Calculated properties

cubic LiNbF6 [Fm-3m, cubic] by LAK → energy of formation -3.46 eV/atom
SrCuSi [P-6m2] by r2SCAN+D3(BJ) → density of states within about 0.2 eV of the Fermi level 0.521 states/eV per atom, mean Fermi velocity 5.506 10⁵ m/s
orthorhombic V5Pd [Cmmm, orthorhombic] by LDA → density of states within about 0.2 eV of the Fermi level 0.858 states/eV per atom
hexagonal InAg [P63/mmc, hexagonal] by optB88-vdW → energy of formation 0.02 eV/atom
zincblende GaN [F-43m, cubic] by TASK → calculated smallest direct gap 2.784 eV; vs measured: band gap = 3.3 eV (zincblende, low temperature)
Ba2ZrPdO6 [Fm-3m] by PBEsol (remark: doubtful) → mean electron mass 0.38 m_e
Ba2HgO2Cl2 [C2/m], on the lattice of Sr2HgO2Cl2 by r²SCAN → lowest optical phonon at the zone centre (negative if imaginary) 76.53 cm⁻¹, mean electronic relative permittivity 3.644, long-wavelength refractive index (mean over directions) 1.909
trigonal CdHgTe2 [P3m1, trigonal] by r2SCAN+SOC → calculated band gap 0.00 eV
tetragonal AlCo2Ni [P4/mmm, tetragonal] by r²SCAN → lowest optical phonon at the zone centre (negative if imaginary) 182.7 cm⁻¹
cubic MgAu4Sn [F-43m, cubic] by MACE-MPA-0 (machine-learned potential) → longitudinal speed of sound in a polycrystal 2.769 km/s, transverse speed of sound in a polycrystal 0.819 km/s, elastic Debye temperature 101.2 K
orthorhombic GdPdZn2Al [Imm2, orthorhombic] by MACE-MPA-0 (machine-learned potential) → lowest optical phonon at the zone centre (negative if imaginary) 65.80 cm⁻¹
orthorhombic Sr2PdGa3 [Pmm2, orthorhombic] by optB88-vdW (remark: doubtful: it relaxed to a cell whose proportions differ from the given one's by over 8%) → density of states within about 0.2 eV of the Fermi level 0.625 states/eV per atom
orthorhombic CdZnSe2 [Pmc21, orthorhombic] by PBEsol → energy of formation -0.61 eV/atom
tetragonal YTa2Ge2 [I4/mmm, tetragonal] by PBEsol → phonon-limited resistivity at 300 K 12.2 μΩ cm
orthorhombic BeZn3SeTe3 [Pmm2, orthorhombic] by PBEsol → volume 24.9 Å³/atom
trigonal Li2HfBr6 [P-31m, trigonal] by MGGAC (remark: doubtful) → hole mass (harmonic mean over directions) 1.557 m_e